DFT results

We ran LAK on r2SCAN geometries on an O atom (bonded to 1 In and 2 Zn; 3.53 Å from the defect) at an O vacancy (charge 0; the missing O was bonded to 1 Ga and 3 Zn; nearest metals Zn at 1.7 Å, Ga at 1.8 Å, Zn at 2.2 Å, Zn at 3.3 Å and Zn at 3.5 Å) in low-density non-crystalline InGaZnO4 (mass density 5.53 g/cm³) (remark: such values missed their lab check; a learned potential made the glass) and found that its ¹⁷O NMR quadrupolar coupling parameter C_Q is 3.49 MHz.